Computed values

According to LDA, the (001) surface plane of face-centered cubic Ag (6.1 Å thick film) has a density of states within about 0.2 eV of the Fermi level of 0.345 states/eV per atom. At the GGA-PBEsol level, a slab cut parallel to the (100) plane of Fe2Co4Ni (thickness ≈ 10 Å, indices referred to the ordered cell) shows a density of states within about 0.2 eV of the Fermi level of 1.093 states/eV per atom, a spin polarisation near the Fermi level of -66.02 % and a largest spin moment on one atom of 2.641 μB. According to LDA, the (001) surface plane of MnP-type IrSi [Pnma] (6.3 Å thick film) has a density of states within about 0.2 eV of the Fermi level of 0.432 states/eV per atom. According to LDA, the (010) surface plane of ordered W0.25Mo0.75 [Cmmm] (11.1 Å thick film) (remark: doubtful) has a density of states within about 0.2 eV of the Fermi level of 0.734 states/eV per atom. At the WC level, the (100) surface of NaFeAs [P4/nmm] (7.7 Å film) (remark: doubtful) shows a density of states within about 0.2 eV of the Fermi level of 1.195 states/eV per atom. According to GGA-PBE, a slab cut parallel to the (100) plane of ordered W0.5Mo0.5Si2 (~8 Å thick ({001} of the parent tetragonal lattice), outermost Si replaced by As) has a density of states within about 0.2 eV of the Fermi level of 0.743 states/eV per atom. According to LDA (VWN), a two-dimensional structure of 2H-VS2 [P63/mmc] (2L) has a density of states within about 0.2 eV of the Fermi level of 0.928 states/eV per atom, a spin polarisation near the Fermi level of -6.63 % and a largest spin moment on one atom of 0.186 μB. According to GGA-PBEsol, PdAuSn8 [C222] has a density of states within about 0.2 eV of the Fermi level of 0.420 states/eV per atom. At the WC level, the (110) surface plane of Ti4CN3 [P4/mmm] (4.2 Å thick film) shows a density of states within about 0.2 eV of the Fermi level of 0.451 states/eV per atom. At the GGA-PBE level, NbW [Cmmm] shows a density of states within about 0.2 eV of the Fermi level of 0.675 states/eV per atom and a mean Fermi velocity of 7.002 10⁵ m/s. At the LDA level, L12 ZnPt3 [Pm-3m] shows a density of states within about 0.2 eV of the Fermi level of 0.968 states/eV per atom and a mean Fermi velocity of 3.830 10⁵ m/s. According to rev-vdW-DF2, D022 TaAl3 [I4/mmm] has a density of states within about 0.2 eV of the Fermi level of 0.161 states/eV per atom and a mean Fermi velocity of 3.422 10⁵ m/s.